* polar o-phase (Pca21) HfO2 (001) film with 6 layers of metal ions and vacuum on both sides, P ∥ c, 1×2 lateral cell, 2 OH⁻ on the positive end and 2 H⁺ on the negative end, 1 Hf replaced by Nb and 1 O replaced by N per 52 Å² cell, dopants in cation layer 1 counted from the negative face: r2SCAN+rVV10 (remark: not checked against measurements) min. Nb–N dist. 3.85 Å